Formula	Space group	Case	Functional	Remark	Result	measured
Fe4 Mn1 Ni2 Pd1	Pmmm, orthorhombic	-	r²SCAN	doubtful: it includes the strain energy of another functional's geometry	energy of formation -0.03 eV/atom	-
C4H5N3Se5	P-1	-	rVV10	-	mean electron mass 1.38 m_e	-
CaCuBi	F-43m	-	SOGGA	-	density of states within about 0.2 eV of the Fermi level 0.079 states/eV per atom; shear modulus (Hill average) 35.32 GPa; Young's modulus (Hill average) 87.53 GPa; energy relative to the P63/mmc structure 4.58 meV/atom; Poisson's ratio (Hill average) 0.239; longitudinal speed of sound in a polycrystal 3.740 km/s	-
Cl1 Cs1 Ge1 O6	P312, trigonal	-	GGA-PBEsol	doubtful: two programs disagree under PBEsol	hole mass (harmonic mean over directions) 5.371 m_e	-
C1 Ge1 Pb2	R3m, rhombohedral	uniaxial ε_[0001] = +1.5%, ε⊥ = 0	GGA-PBEsol	-	density of states within about 0.2 eV of the Fermi level 0.278 states/eV per atom; mean Fermi velocity 5.638 10⁵ m/s; energy relative to the unstrained cell 1.567 meV/atom; uniaxial stress, positive in tension 1.361 GPa	-
β-BFO	-	6 GPa	MS-PBEl	not the ground state; doubtful: the run may have ended in a false, metastable or unconverged electronic or spin state	density of states within about 0.4 eV of the Fermi level 0.319 states/eV per atom; spin polarisation near the Fermi level 1.69 %; largest spin moment on one atom 2.823 μB	BiFeO3 (R3c) at ambient pressure: ordered moment 3.75 μB (for Fe)
Mo1 Zr6	R-3, rhombohedral	-	PET-OMat-S (machine-learned potential)	-	elastic constant C44 6.91 GPa; Poisson's ratio (Hill average) 0.442; longitudinal speed of sound in a polycrystal 3.835 km/s; transverse speed of sound in a polycrystal 1.235 km/s; elastic Debye temperature 149.6 K	-
Ca1 N1 Pt1	P42/mmc, tetragonal	-	r²SCAN-L	-	volume 16.9 Å³/atom	-
Cs1 I6 Mn1 Sc1	P312, trigonal	biaxial ε∥ = +3%, (0001) plane	GGA-PBEsol	-	strain normal to the (0001) plane -4.107 %	-
Ag6 Au2 Bi1	Immm, orthorhombic	-	PET-OMAD-S (machine-learned potential)	without LO-TO splitting	top optical phonon 164 cm-1	-
Co1 Mn1 Pd2	C2/m, monoclinic	-	rVV10	-	density of states within about 0.2 eV of the Fermi level 1.002 states/eV per atom; mean Fermi velocity 2.827 10⁵ m/s; spin polarisation near the Fermi level -44.23 %; largest spin moment on one atom 3.516 μB	-
ordered MgZr0.75Ti0.25O3	P4/mmm, tetragonal	2 GPa	AM05	-	mean electron mass 0.28 m_e	-
Al3 Te4	C2/m, monoclinic	-	rMS-RPBEl	doubtful: it includes the strain energy of another functional's geometry	energy of formation -0.34 eV/atom	-
C2 Sc2 Ta1	C2/c, monoclinic	biaxial ε∥ = -1%, (001) plane	r²SCAN	-	density of states within about 0.2 eV of the Fermi level 0.345 states/eV per atom; energy relative to the unstrained cell 3.112 meV/atom; mean in-plane stress, positive in tension -3.509 GPa	-
Sc3Co2Al4	P-6	spins alternating (0001) planes	GGA-PBEsol	-	density of states within about 0.2 eV of the Fermi level 0.632 states/eV per atom; spin polarisation near the Fermi level -5.04 %; largest spin moment on one atom 0.494 μB; energy relative to the ferromagnetic start 0.00 meV per Co atom	-
yttrium sesquiselenide	Ia-3, cubic	-	MACE-MPA-0 (machine-learned potential)	-	bulk modulus 49 GPa	-